DFT results

| compound | space group | system | method | remark | result |
|---|---|---|---|---|---|
| OH-covered Cu₂O(100) (5.6 bridging OH per nm²), a model for native Cu oxide | - | reaction Ru(tmm)(CO)3 → Ru(tmm)(CO)2* + CO (Ru(tmm)(CO)3 = tricarbonyl(trimethylenemethane)ruthenium) at a full inhibitor layer of 3-hexyne (bound by hexyne + H* → C6H11*; 2.8 per nm²), less one molecule per cell,, A = 1.43 nm² per cell | r2SCAN+rVV10 | - | Bader charge of the reacting O atom at the transition state -1.18 e; Bader charge of the reacting Ru atom at the transition state 0.78 e; Bader charge of the reacting C atom at the transition state 1.04 e |
| Me-amd* + NH₃* → HMe-amd* + NH₂* on the Cu(111) surface | - | HMe-amd: N,N'-dimethylacetamidine, Me-amd: N,N'-dimethylacetamidinate | harmonic transition-state theory on RPBE//rev-vdW-DF2 | - | log10 of the forward rate constant in s⁻¹ (200 °C, per site at unit coverages) 1.8; log10 of the forward rate constant in s⁻¹ (300 °C, per site at unit coverages) 3.4; log10 of the forward rate constant in s⁻¹ (400 °C, per site at unit coverages) 4.5; log10 of the backward rate constant in s⁻¹ (300 °C, per site at unit coverages) 8.1 |
| hydroxylated wurtzite ZnO(0001), with 5.6 bridging OH per nm² | - | O atom (in CH4InO; bonded to H and In, and to Zn of the surface) of the adsorbed product of the step O-InMe2* + H2O → O-InMe(OH)* + CH4 (earlier: InMe3 binds at O-H and loses Me as CH4), coverage 0.92 per nm² | r2SCAN+rVV10 | the slab has an unscreened polarization field; the product may have lower forms | bond length O-H 0.96 Å; bond length O-In 2.13 Å; bond length O-Zn (to the surface) 2.01 Å; height above the adsorbate-free surface's top heavy atom 0.6 Å |
| reaction Pt(CH3)2(cod)(g) + SiH3N(CH3)2(g) → PtSi(s) + CH3NCH2(g) + 5 C2H2(g) + 6 H2(g) | - | cod: 1,5-cyclooctadiene | RPBE//rev-vdW-DF2 | this method missed its lab check, putting depositions too far uphill | electronic reaction energy 11.33 eV; reaction free energy with each gas at 1 bar (200 °C) 2.93 eV; reaction free energy with each gas at 1 bar (300 °C) 1.49 eV; reaction free energy with each gas at 1 bar (400 °C) 0.03 eV |
| cassiterite (SnO₂) | - | Sr-for-Sn substitution (Sr_Sn), dopant-favourable growth limit, (Δμ_Sr, Δμ_Sn) = (-5.67, -3.41) eV with respect to the elements | r2SCAN with HSE06 band edges + a polaron self-interaction correction | not checked against measurements | formation energy with Fermi level at valence band top (charge -1) 6.95 eV; formation energy with Fermi level in mid gap 5.52 eV |
| H-terminated Si(110) except at the reaction site | - | reaction SiH4(g) → SiH3* + H* (dissociative adsorption) at two bonded surface atoms (bare Si and bare Si), A = 1.25 nm² per surface cell | rev-vdW-DF2//r2SCAN+rVV10 | r2SCAN+rVV10 missed its lab check on barriers | activation barrier (from the adsorbed state) 0.42 eV; transition-state energy (relative to the separated reactants) 0.09 eV; reverse barrier 2.21 eV; overall barrier (largest rise from any state to a later one) 0.42 eV |
| the gas-phase dissociative ionization e⁻ + InF3(NCMe) → InF2(NCMe)⁺ + F + 2 e⁻ | - | NCMe: acetonitrile | B2GP-PLYP-D3(BJ)//ωB97X-D3(BJ) | not checked against measurements | thermochemical threshold energy at 0 K 11.91 eV |
| wurtzite GaN | P63mc | As on Ga's site, net spin 0 μB at charge +2 and 1 μB at charge +1 | DD-r2SCAN + one-dimensional multiphonon theory with HSE06 coupling | one charge is never the lowest (negative U); other routes probably dominate; such values missed their lab check badly, and real capture can be far faster | direct multiphonon capture cross-section at 300 K (hole capture at charge +1) 1.3e-24 cm² |
| cluster of 5 Cu atoms on the 2×1-reconstructed Ge(100) surface with one H adsorbed on each dimer atom | - | - | r2SCAN+rVV10 | this method missed its lab check; reactions weren't searched for, so a lower one may exist | energy of a form that breaks surface bonds, relative to the lowest intact form -1.57 eV |
| T-phase (P42/nmc) ZrO₂ (112) film with 8 layers of metal ions and vacuum on both sides | - | planes indexed in a 3.6 × 3.6 × 5.2 Å lattice, strained by -3% along both in-plane axes, bare surfaces | r2SCAN+rVV10 | not checked against measurements; it may have no barrier to the lower form; only metastable | effective coordination number in cation layer 1 (counted from the surface, mean of both faces) 5.6; effective coordination number in cation layer 2 (counted from the surface, mean of both faces) 6.4; effective coordination number in cation layer 3 (counted from the surface, mean of both faces) 7.1; effective coordination number in cation layer 4 (counted from the surface, mean of both faces) 6.5 |
| AlN(0001) with 75% NH₂ and 25% NH₃ on the top-layer Al sites | - | Cl atom (bonded to Al; accepting an H bond from N; one of 3 alike) of intact adsorbed AlCl3, θ = 1.00 nm⁻² | r2SCAN on r2SCAN+rVV10 geometries | the slab has an unscreened polarization field | Bader charge of Cl (ground state) -0.80 e; Bader charge of Cl (with the core hole, counting its charge) 0.00 e; adsorbate's gain of Bader electrons with the core hole (which overstates the charge transfer) 0.16 |
| SiH₂F₂ on the (110) surface of tungsten | - | - | detailed balance with unit sticking on r2SCAN+rVV10//rev-vdW-DF2 | the same calculation in rev-vdW-DF2 missed its lab check on binding energies | log10 of the desorption rate constant in s⁻¹ (200 °C) -11.9; log10 of the desorption rate constant in s⁻¹ (300 °C) -6.9; log10 of the desorption rate constant in s⁻¹ (400 °C) -3.4 |